Computed values

At the ωB97X-D3(BJ) level, the gas-phase ligand exchange TaF5 + SiH2I2 → TaF4I + SiH2FI shows a length of the newly formed Ta–I bond in the first product of 2.60 Å, a Mayer bond order (MBO) of the newly formed Ta–I bond in the first product of 1.23, a partial atomic charge (Hirshfeld) on Ta in product 1 of 0.86 e, a Si–F internuclear separation for the new bond in the second-listed product of 1.60 Å, a Mayer bond order of the new Si-F bond in the second product of 1.11 and a Hirshfeld (stockholder) charge on the second product's Si atom of 0.39 e.

According to ωB97X-D3(BJ), gaseous TaI4⁺ (singlet, cation of: tantalum tetraiodide) has a Ta–I distance (center to ligand) of 2.528 Å, a smallest angle subtended at tantalum by two bonded iodine atoms of 109 deg and a largest I–Ta–I bond angle of 110 deg.